Calculated properties

Within r²SCAN, B2Nb3Sn (#194) is found to have a formation energy from the elements of -0.56 eV atom⁻¹.